Computed values

We ran WC on CoPTe(001) (P2₁3) (11.5 Å film) and found that its electron affinity χ is 4.67 eV.

When Sn₂BiSbSe₅(010) (Cm) (5.8 Å film) is calculated with HSE06, the electron affinity χ is 3.38 eV.

When a free-standing 2D crystal of InGa₃Se₃S (Pm) (2 layers) is calculated with rVV10 (remark: doubtful), the electron affinity χ is 4.55 eV.

When CaBi(101̄0) (P6₃/mmc) (4.2 Å film) is calculated with HSE06 (remark: doubtful), the electron affinity χ is 2.38 eV.

When Cd₂SnGeAs₄(100) (I4̄2m) (5.9 Å film) is calculated with r2SCAN, the electron affinity χ is 4.73 eV.

When Ca₂MgS₃(001) (Immm) (11.6 Å film) is calculated with LDA, the electron affinity χ is 2.18 eV.

When Sn₃As₂S₆(101̄1) (P3̄) (4.4 Å film) is calculated with HISS, the electron affinity χ is 3.84 eV.

When the (11-20) surface of KCuSe (P63/mmc) (8.2 Å film) is calculated with r2SCAN, the electron affinity χ is 2.16 eV.

When Pb₂SSe(100) (P4/nmm) (13.0 Å film) is calculated with HSE06, the electron affinity χ is 3.31 eV.

We ran LDA on the (100) surface of ScCuOS (P4/nmm) (12.6 Å film) and found that its electron affinity χ is 3.31 eV.

When the (110) surface of FrTlCl3 (Fm-3m) (15.6 Å film) is calculated with HISS, the electron affinity χ is 4.45 eV.

When a substitutional Ti impurity at the Hf site (Ti_Hf) in a sheet of HfS₂ (25% Ti) is calculated with PBEsol, the electron affinity χ is 5.55 eV.

We ran mTASK on a free-standing 2D crystal of CdI2-type CoBr₂ (4 layers) and found that its electron affinity χ is 4.20 eV.

When Ba₂GeBi₂(010) (C2/m) (6.9 Å film) is calculated with sX-LDA, the electron affinity χ is 2.99 eV.

We ran r2SCAN on the (110) surface of BeCN2 (I-42d) (8.1 Å film) and found that its electron affinity χ is 1.85 eV.

When the (010) surface of CuCdGaS3 (Cm) (5.7 Å film) is calculated with HSE12s, the electron affinity χ is 3.65 eV.

We ran r2SCAN+rVV10 on Fr₂NiCl₆(110) (Fm3̄m) (3.6 Å film) and found that its electron affinity χ is 5.55 eV.

When Sc₄Te₄Se(110) (C2/m) (3.8 Å film) is calculated with PBEsol, the electron affinity χ is 4.08 eV.

We ran HSE06 on MgCd₂Se₃(010) (Imm2) (12.8 Å film) and found that its electron affinity χ is 4.05 eV.

When a free-standing 2D crystal of SnPt₃S₈ (P2/m) (3 layers) is calculated with rVV10, the electron affinity χ is 5.08 eV.

We ran SCAN+rVV10 on the (001) surface of NaHF2 (Pnnm) (8.6 Å film) and found that its electron affinity χ is 1.06 eV.

When CaYAgS₃(010) (P2₁/m) (7.8 Å film) is calculated with HSEsol, the electron affinity χ is 3.12 eV.

When the (110) surface of Ca2MgWN4 (Pmn21) (9.5 Å film) is calculated with optB86b-vdW, the electron affinity χ is 1.96 eV.

We ran HISS+SOC on Cs₂SnHg₂Te₄(100) (C2/m) (8.1 Å film) and found that its electron affinity χ is 3.01 eV.

When K₃Na₃Bi₂(112̄0) (P3m1) (11.3 Å film) is calculated with r2SCAN, the electron affinity χ is 2.55 eV.

When a free-standing 2D crystal of SnPtO₄ (C2/m) (1 layer) is calculated with optB86b-vdW, the electron affinity χ is 5.33 eV.

We ran PBEsol on a (110) film of PbO2 (about 9 Å thick, with S for the outermost O) and found that its electron affinity χ is 6.03 eV.

We ran r2SCAN on Tl₂PdClBr₃(010) (Amm2) (20.2 Å film) and found that its electron affinity χ is 4.16 eV.

We ran vdW-DF-C09 on Cs₂CaClI₃(010) (Immm) (15.1 Å film) and found that its electron affinity χ is 1.43 eV.

When ScBiSe₃(010) (P2₁/m) (7.9 Å film) is calculated with PBEsol, the electron affinity χ is 4.40 eV.

We ran HSE06 on the (100) surface of Li2MnTeO6 (C2) (9.5 Å film) and found that its electron affinity χ is 5.15 eV.

When Ga₄AlP₅(112̄0) (R3m) (5.8 Å film) is calculated with AM05, the electron affinity χ is 4.91 eV.